Simulation summary

* FePtO3 (space group Cmmm): r²SCAN-L (remark: doubtful: it includes the strain energy of another functional's geometry) formation energy from the elements -0.88 eV/atom